Calculated properties

Ti2Si [P-62m, #189] by r²SCAN → calculated density 4.38 g cm⁻³, E_compound − E_competing phases 1 meV/atom, cohesive energy Ec 5.39 eV/atom, N(EF) 0.47 per eV per atom
Ba5Hf12N18 [P-31m, #162] by r²SCAN → calculated density 10.10 g cm⁻³, E_compound − E_competing phases 21 meV/atom, cohesive energy Ec 6.63 eV/atom, N(EF) 0.11 per eV per atom
ScPt4Al [I4/mmm, #139] by r²SCAN → calculated density 15.40 g cm⁻³, E_compound − E_competing phases -1 meV/atom, cohesive energy Ec 6.19 eV/atom, N(EF) 0.26 per eV per atom
alpha-BaHf(PO4)2 by r²SCAN → calculated density 4.70 g cm⁻³, E_compound − E_competing phases -15 meV/atom, cohesive energy Ec 6.26 eV/atom
NaFe12As6 [P-31m, #162] by r²SCAN → calculated density 6.64 g cm⁻³, E_compound − E_competing phases 31 meV/atom, cohesive energy Ec 4.01 eV/atom, N(EF) 0.47 per eV per atom
Rb4KCuO3 [Immm] by r²SCAN → calculated density 3.77 g cm⁻³, E_compound − E_competing phases 39 meV/atom, cohesive energy Ec 2.90 eV/atom
Zr2SiAsSeS [P-4m2, #115] by r²SCAN → calculated density 5.96 g cm⁻³, cohesive energy Ec 5.32 eV/atom, N(EF) 0.285 per eV per atom
Ag12TcAs3Se16 [Cm, #8] by r2SCAN+rVV10 → calculated density 6.07 g cm⁻³, E_compound − E_competing phases 81 meV/atom, cohesive energy Ec 3.11 eV/atom
LiRh6In5 [P2/m, #10] by r²SCAN → calculated density 10.39 g cm⁻³, E_compound − E_competing phases -6 meV/atom, cohesive energy Ec 4.35 eV/atom, N(EF) 0.23 per eV per atom
LiTi4S8 [F-43m, #216] by r²SCAN → calculated density 3.02 g cm⁻³, E_compound − E_competing phases 22 meV/atom, cohesive energy Ec 4.92 eV/atom, N(EF) 0.43 per eV per atom
Hf5N4 [I4/m, #87] by r²SCAN → calculated density 13.62 g cm⁻³, E_compound − E_competing phases 43 meV/atom, cohesive energy Ec 7.37 eV/atom, N(EF) 0.44 per eV per atom
Li2AcPt3 [P6/mmm] by r²SCAN → calculated density 13.07 g cm⁻³, E_compound − E_competing phases -50 meV/atom, cohesive energy Ec 4.85 eV/atom, N(EF) 0.46 per eV per atom
Ba2Sr4Hf3O10S2 [I4/mmm, #139] by r²SCAN → calculated density 6.38 g cm⁻³, cohesive energy Ec 6.42 eV/atom
KThMg2P2N [P4/nmm] by r2SCAN+rVV10 → calculated density 4.45 g cm⁻³, E_compound − E_competing phases 3 meV/atom, cohesive energy Ec 4.45 eV/atom
monoclinic Pt3Si by r²SCAN → calculated density 17.10 g cm⁻³, E_compound − E_competing phases 72 meV/atom, cohesive energy Ec 5.94 eV/atom, N(EF) 0.16 per eV per atom; vs experiment: density = 17.56 g/cm³ (α, low-temperature, GePt3 type)
MgAg6In [P4/mmm] by r²SCAN → calculated density 9.12 g cm⁻³, E_compound − E_competing phases 4 meV/atom, cohesive energy Ec 2.75 eV/atom, N(EF) 0.26 per eV per atom
NiZr8As4Te8 [R3m] by r²SCAN → calculated density 6.30 g cm⁻³, E_compound − E_competing phases 11 meV/atom, cohesive energy Ec 4.93 eV/atom, N(EF) 0.32 per eV per atom
Ta6Ni16Ge7 [Fm-3m] by r²SCAN → calculated density 11.58 g cm⁻³, E_compound − E_competing phases -12 meV/atom, cohesive energy Ec 5.52 eV/atom, N(EF) 0.62 per eV per atom
Zr11SnN16 [Pm, #6] by r²SCAN → calculated density 6.41 g cm⁻³, E_compound − E_competing phases 33 meV/atom, cohesive energy Ec 6.71 eV/atom
ScRh5In4 [C2/m, #12] by r²SCAN → calculated density 10.30 g cm⁻³, E_compound − E_competing phases 2 meV/atom, cohesive energy Ec 4.75 eV/atom, N(EF) 0.45 per eV per atom
Cs2HgSnS4 [C2/c, #15] by r2SCAN+rVV10 → calculated density 4.67 g cm⁻³, cohesive energy Ec 3.20 eV/atom
CuMg5Sn11TaO30 [Cm] by HSE → calculated density 5.73 g cm⁻³, E_compound − E_competing phases 79 meV/atom
LiFeCrO4 [Pnma, #62] by r2SCAN+U → calculated density 4.04 g cm⁻³, E_compound − E_competing phases 134 meV/atom
Nb2O5 [I-4] by r²SCAN → calculated density 4.59 g cm⁻³, E_compound − E_competing phases 6 meV/atom, cohesive energy Ec 6.75 eV/atom; vs experiment: Nb2O5 (phase not stated): density = 4.6 g/cm³ (given as specific gravity), cohesive energy = 6.85 eV per atom (atomization enthalpy at 298 K, from measured heats, thermochemical cycle)
InBF4 (indium(I) tetrafluoroborate) [Pnma, #62] by r²SCAN → calculated density 3.62 g cm⁻³, E_compound − E_competing phases -97 meV/atom, cohesive energy Ec 4.71 eV/atom
KBa4AuS4 [I4/mmm] by r²SCAN → calculated density 4.52 g cm⁻³, E_compound − E_competing phases 42 meV/atom, cohesive energy Ec 4.38 eV/atom
LiZnSb [F-43m] by r²SCAN → calculated density 5.28 g cm⁻³, E_compound − E_competing phases -48 meV/atom, cohesive energy Ec 2.32 eV/atom; vs experiment: LiZnSb (GaGeLi type, P63mc): density = 5.222 g/cm³
Rb4Sr2ZrNbO7N [Pc, #7] by r2SCAN+rVV10 → calculated density 5.02 g cm⁻³, E_compound − E_competing phases 47 meV/atom, cohesive energy Ec 5.25 eV/atom
Sr2C [P42/mnm] by r2SCAN+D3 → calculated density 3.48 g cm⁻³, N(EF) 0.486 per eV per atom
Ba2Sr3V3O13 [P6_3/m, #176] by r2SCAN+U → calculated density 4.32 g cm⁻³, E_compound − E_competing phases 36 meV/atom
Ra2RuH6 [Fm-3m, #225] by r2SCAN+rVV10 → calculated density 6.73 g cm⁻³, E_compound − E_competing phases -228 meV/atom, cohesive energy Ec 3.28 eV/atom
TiV5W3Ag [P4/nmm, #129] by r²SCAN → calculated density 10.86 g cm⁻³, E_compound − E_competing phases 27 meV/atom, cohesive energy Ec 5.52 eV/atom, N(EF) 0.95 per eV per atom